| Formula | Symmetry | System | Functional | Remark | ²⁷Al quadrupolar coupling constant [MHz] | net spin within the atom's Voronoi cell [electrons] |
|---|---|---|---|---|---|---|
| α-aluminium oxide | - | Y_Al, charge +1, spin 1/2, about C1 symmetry, nucleus: Al with 6 O at 1.84 to 1.96 Å, 1.94 Å from the atom with the most spin | PBEsol on HSE06 geometries | - | 2.71 | 0.000 |
| wurtzite AlN | P63mc | vacancy of Al next to interstitial H, charge +1, spin 3/2, about Cs symmetry, nucleus: Al with 4 N at 1.87 to 1.90 Å, 1.9 Å from the atom with the most spin, mean of 2 alike | DD-PBE0 on HSE06 geometries | a state with opposed spins is lower; the ground state is unsure | 5.09 | 0.002 |
| disilicon dinitride oxide | Cmc2_1 | Al_Si-Vac_O pair, charge 0, spin 1/2, about C1 symmetry, nucleus: Al with 3 N at 1.79 to 1.80 Å, part of the defect, 3.14 Å from the atom with the most spin | PBEsol on HSE06 geometries | this charge is never the stable one | 19.7 | 0.197 |
| zircon-type hafnium(IV) silicate | - | Al_Si, charge +1, spin 1, about C2 symmetry, nucleus: Al with 4 O at 1.68 to 1.79 Å, part of the defect, 1.79 Å from the atom with the most spin | DD-PBE0 on HSE06 geometries | a lower, rearranged state exists | -19.9 | -0.005 |
| diamond cubic elemental silicon | - | Al_Si-Fe_i pair, charge 0, spin 3/2, about Cs symmetry, nucleus: Al with 4 Si at 2.38 to 2.49 Å and 1 Fe at 2.46 Å, part of the defect, 2.46 Å from the atom with the most spin | DD-PBE0 on HSE06 geometries | - | -11.1 | 0.062 |